Simulation summary

Compound & Space group & System & Functional & Remark & Result & expt. \\
\hline
orthorhombic BaCaZnSe$_3$ & Cmcm & neutral calcium vacancy, 36-atom simulation cell & r2SCAN+D3(BJ) & doubtful: the moment doesn't fit the electron count, so bands are partly filled on this k-mesh & net spin magnetization integrated over the cell 1.778 Bohr magnetons; largest local magnetic moment (spin contribution) 0.185 Bohr magnetons & - \\
monoclinic NiSb$_{15}$Te$_{12}$ & Cm & - & DFT (PBEsol) & - & cell parameter a 14.68 Å; lattice constant b 8.497 Å; c 14.07 Å & - \\
tetragonal Y$_2$CuNi$_3$Ge$_4$ & P$\bar{4}$m2 & - & HSE06 hybrid DFT & - & average DOS within approximately ±0.4 eV of the Fermi level 0.317 states/eV per atom & - \\
AmOBr & - & Y substituting for Am in a sheet, 25% Y & PBEsol+U & doubtful & average DOS within approximately ±0.4 eV of the Fermi level 0.001 states/eV per atom & - \\
NbFeIr2 & P4/mmm & neutral Fe-on-Ir antisite, 32-atom cell, from the pure elements & DFT (PBEsol) & doubtful & E$_f$ 0.85 eV & - \\
tetragonal Mg$_5$CuNi$_2$O$_8$ & P4/mmm & neutral oxygen vacancy (next to 2 Mg and 4 Ni), 32-atom simulation cell & r2SCAN meta-GGA & - & average DOS within approximately ±0.4 eV of the Fermi level 0.132 states/eV per atom; spin polarization P close to the Fermi level 0.26 %; net spin magnetization integrated over the cell 5.272 Bohr magnetons; largest local magnetic moment (spin contribution) 1.469 Bohr magnetons & - \\
trigonal Ga$_5$AlAs$_4$Sb$_2$ & P3m1 & indium substitutional on gallium (site 1 of 5), 1 out of 20 & r2SCAN meta-GGA & - & cell parameter a 4.122 Å; c 20.40 Å; average distance from the dopant site to its 4 nearest neighbors 2.619 Å; change in average atomic volume 0.950 % & - \\
CuAlTe2 & I-42d & - & HSE06 hybrid DFT & - & cell parameter a 6.070 Å; c 12.01 Å; crystallographic density D$_x$ 5.189 g cm⁻³; ⟨d$_{NN}$⟩ 2.613 Å; average distance between Cu and its 4 nearest neighbours 2.606 Å & a = 5.976, c = 11.8 Å (chalcopyrite, 298 K), density 5.5 g/cm³ (chalcopyrite) \\
trigonal ordered Sn$_{0.3125}$Ge$_{0.375}$Si$_{0.3125}$ & P3m1 & neutral germanium vacancy (site 1 of 6), 64-atom simulation cell & DFT-LDA & - & average DOS within approximately ±0.4 eV of the Fermi level 0.162 states/eV per atom & - \\
hexagonal NbV$_2$(10$\bar{1}$0) & P6$_3$/mmc & film 4.4 angstroms in thickness & r2SCAN+SOC & - & average DOS within approximately ±0.2 eV of the Fermi level 1.634 states/eV per atom & - \\
monoclinic ordered Ga$_{2.5}$Al$_{1.5}$N$_3$P & Cm & magnesium substitutional on aluminum (site 3 of 3), 1 out of 6 & PET-OMat-S (machine-learned potential) & - & substitution energy E$_{sub}$ 1.09 eV & - \\
tetragonal FeAl$_2$B$_2$ & P4/mbm & neutral boron self-interstitial, 40-atom simulation cell & HSE06 hybrid DFT & - & average DOS within approximately ±0.4 eV of the Fermi level 0.133 states/eV per atom; spin polarization P close to the Fermi level -5.11 %; net spin magnetization integrated over the cell 6.953 Bohr magnetons; largest local magnetic moment (spin contribution) 1.501 Bohr magnetons & - \\
Sc2Zr2O7 & C2/m & - & HSE06 hybrid DFT & - & cell volume per atom 14.7 Å^3/atom & - \\
tetragonal WSi$_2$C$_3$(1 0 0) & I$\bar{4}$m2 & film 4.7 angstroms in thickness & DFT-LDA & - & IP 5.35 eV & - \\
tetragonal SrCo$_2$Ga$_2$(1 0 0) & I4/mmm & film 4.1 angstroms in thickness & DFT-LDA & doubtful: it includes the strain energy of another functional's geometry & surface energy γ 1.37 J m⁻² & - \\
rhombohedral Ru$_3$PtAl$_4$(11$\bar{2}$0) & R$\bar{3}$m & film 4.2 angstroms in thickness & r2SCAN+SOC & doubtful: it includes the strain energy of another functional's geometry & surface energy γ 2.52 J m⁻² & - \\
orthorhombic TiVO$_4$(1 0 0) & Pmma & film 5.7 angstroms in thickness & HISS & doubtful: the result may have an error that comes from the set-up or the analysis & largest local magnetic moment (spin contribution) 0.912 Bohr magnetons & - \\
tetragonal Ca$_2$LaIn$_9$ & P4/mmm & - & HSE12 & - & average DOS within approximately ±0.4 eV of the Fermi level 0.401 states/eV per atom & - \\
NaSO4 & P-1 & (001) surface, 17.3 Å film & r2SCAN+D3(BJ) & - & theoretical direct gap E$_g$,dir 4.577 eV & - \\
tetragonal ScNbSi & I4/mmm & - & HISS & - & average DOS within approximately ±0.2 eV of the Fermi level 0.653 states/eV per atom & - \\
orthorhombic La$_2$Ni$_3$RhGe$_4$ & C222 & arsenic substitutional on germanium (site 1 of 3), 1 out of 12 & GAM & - & average DOS within approximately ±0.4 eV of the Fermi level 0.683 states/eV per atom & - \\
Mg2YPd & Cmcm & (001) surface, 8.2 Å film & PET-OMat-S (machine-learned potential) & - & surface energy γ 0.88 J m⁻² & - \\
triclinic HfZrVTe$_4$Se$_2$ & P1 & - & rVV10 & - & cell volume per atom 28.1 Å^3/atom & - \\
hexagonal vanadium digermanide (VGe$_2$) & P6$_2$22 & - & DFT-LDA & - & average DOS within approximately ±0.4 eV of the Fermi level 0.530 states/eV per atom & - \\